First-principles data

formula	space group	case	theory	remark	result
Ge3Sn8C	No. 156	-	GFN1-xTB (tight binding)	doubtful: it relaxed to a cell whose proportions differ from the given one's by over 8%	C44 10.77 GPa; VRH Poisson's ratio 0.421; aggregate compressional wave velocity V_P 3.800 km s⁻¹; v_t (polycrystal) 1.407 km s⁻¹; elastic Debye temperature θ_D 158.2 K
Mg2FeCu3	No. 166	-	PET-OMat-S (machine-learned potential)	not the ground state	C44 31.83 GPa; VRH Poisson's ratio 0.311; aggregate compressional wave velocity V_P 5.014 km s⁻¹; v_t (polycrystal) 2.627 km s⁻¹; elastic Debye temperature θ_D 357.8 K
B6PBi3Sb2	P3m1	-	DFT-PBEsol	-	C44 68.01 GPa; VRH Poisson's ratio 0.196; aggregate compressional wave velocity V_P 5.142 km s⁻¹; v_t (polycrystal) 3.161 km s⁻¹; elastic Debye temperature θ_D 396.4 K
Zn4O3Te	No. 121	-	SG4	-	C44 40.51 GPa; VRH Poisson's ratio 0.377; aggregate compressional wave velocity V_P 4.741 km s⁻¹; v_t (polycrystal) 2.108 km s⁻¹; elastic Debye temperature θ_D 288.9 K
Ba3ScBi2O9	No. 164	-	MACE-MPA-0 (machine-learned potential)	-	C44 77.43 GPa; VRH Poisson's ratio 0.241; aggregate compressional wave velocity V_P 5.428 km s⁻¹; v_t (polycrystal) 3.171 km s⁻¹; elastic Debye temperature θ_D 416.5 K
Rh3Cu2	No. 166	-	MACE-MPA-0 (machine-learned potential)	-	C44 72.32 GPa; VRH Poisson's ratio 0.311; aggregate compressional wave velocity V_P 5.385 km s⁻¹; v_t (polycrystal) 2.820 km s⁻¹; elastic Debye temperature θ_D 394.7 K
Nb3TeBr7	No. 156	-	SevenNet-l3i5+D3(BJ) (machine-learned potential)	-	C44 4.43 GPa; VRH Poisson's ratio 0.282
HgAl4P4Te	No. 160	-	MACE-MPA-0 (machine-learned potential)	-	C44 12.76 GPa; VRH Poisson's ratio 0.372; aggregate compressional wave velocity V_P 5.207 km s⁻¹; v_t (polycrystal) 2.351 km s⁻¹; elastic Debye temperature θ_D 277.6 K
Ti2Ru2CoCuAl2	No. 115	-	PET-OMat-S (machine-learned potential)	-	C44 103.7 GPa; VRH Poisson's ratio 0.306; aggregate compressional wave velocity V_P 6.295 km s⁻¹; v_t (polycrystal) 3.330 km s⁻¹; elastic Debye temperature θ_D 464.8 K
YIrAl	No. 189	-	PET-OMat-S (machine-learned potential)	-	C44 51.92 GPa; VRH Poisson's ratio 0.364; aggregate compressional wave velocity V_P 4.298 km s⁻¹; v_t (polycrystal) 1.990 km s⁻¹; elastic Debye temperature θ_D 248.9 K
Al	No. 191	-	DFT-PBEsol	-	C44 -5.40 GPa
Al4P3Bi	No. 121	on the lattice of Ga4P3Bi	GFN1-xTB (tight binding)	-	C44 31.78 GPa; VRH Poisson's ratio 0.273; aggregate compressional wave velocity V_P 4.924 km s⁻¹; v_t (polycrystal) 2.753 km s⁻¹; elastic Debye temperature θ_D 309.1 K
BaZnCd6	No. 123	-	PET-MAD-S 1.6 (machine-learned potential)	-	C44 8.67 GPa; VRH Poisson's ratio 0.373; aggregate compressional wave velocity V_P 2.807 km s⁻¹; v_t (polycrystal) 1.264 km s⁻¹; elastic Debye temperature θ_D 144.0 K
Li8Hg	I4/mmm	-	PET-OMat-S (machine-learned potential)	-	C44 11.69 GPa; VRH Poisson's ratio 0.301; aggregate compressional wave velocity V_P 3.343 km s⁻¹; v_t (polycrystal) 1.783 km s⁻¹; elastic Debye temperature θ_D 223.3 K
V5MoC4	No. 83	-	SevenNet-l3i5 (machine-learned potential)	-	C44 20.79 GPa; VRH Poisson's ratio 0.391; aggregate compressional wave velocity V_P 6.548 km s⁻¹; v_t (polycrystal) 2.775 km s⁻¹; elastic Debye temperature θ_D 440.0 K
Cd3HgS2Se2	No. 160	-	Stillinger-Weber (force field)	-	C44 29.07 GPa; VRH Poisson's ratio 0.271; aggregate compressional wave velocity V_P 4.106 km s⁻¹; v_t (polycrystal) 2.301 km s⁻¹; elastic Debye temperature θ_D 256.4 K
BaPtCdGa2	No. 119	-	PET-OMat-S (machine-learned potential)	-	C44 12.70 GPa; VRH Poisson's ratio 0.384; aggregate compressional wave velocity V_P 2.794 km s⁻¹; v_t (polycrystal) 1.212 km s⁻¹; elastic Debye temperature θ_D 141.8 K
WNi8	I4/mmm	-	PET-OMat-S (machine-learned potential)	-	C44 131.3 GPa; VRH Poisson's ratio 0.311; aggregate compressional wave velocity V_P 5.614 km s⁻¹; v_t (polycrystal) 2.942 km s⁻¹; elastic Debye temperature θ_D 437.3 K
Bi6O8Te	No. 148	-	MACE-MPA-0 (machine-learned potential)	-	C44 13.41 GPa; VRH Poisson's ratio 0.253; aggregate compressional wave velocity V_P 2.617 km s⁻¹; v_t (polycrystal) 1.504 km s⁻¹; elastic Debye temperature θ_D 179.3 K
CsYS2	No. 194	-	MACE-MPA-0 (machine-learned potential)	-	C44 23.21 GPa; VRH Poisson's ratio 0.242; aggregate compressional wave velocity V_P 4.297 km s⁻¹; v_t (polycrystal) 2.506 km s⁻¹; elastic Debye temperature θ_D 268.1 K
CrFe2ZnN	P4/mmm	-	SevenNet-0 (machine-learned potential)	-	C44 35.48 GPa; VRH Poisson's ratio 0.387; aggregate compressional wave velocity V_P 6.117 km s⁻¹; v_t (polycrystal) 2.623 km s⁻¹; elastic Debye temperature θ_D 399.3 K
Li8In	No. 139	-	PET-OMat-S (machine-learned potential)	doubtful: it relaxed to a cell whose proportions differ from the given one's by over 8%	C44 11.56 GPa; VRH Poisson's ratio 0.332; aggregate compressional wave velocity V_P 4.003 km s⁻¹; v_t (polycrystal) 2.007 km s⁻¹; elastic Debye temperature θ_D 250.5 K
Co2AgCu2	No. 166	-	EAM (force field)	-	C44 36.23 GPa; VRH Poisson's ratio 0.366; aggregate compressional wave velocity V_P 4.580 km s⁻¹; v_t (polycrystal) 2.104 km s⁻¹; elastic Debye temperature θ_D 301.5 K
Mo2RuCo3	R-3m	-	PET-OMat-S (machine-learned potential)	-	C44 116.4 GPa; VRH Poisson's ratio 0.284; aggregate compressional wave velocity V_P 6.188 km s⁻¹; v_t (polycrystal) 3.400 km s⁻¹; elastic Debye temperature θ_D 483.1 K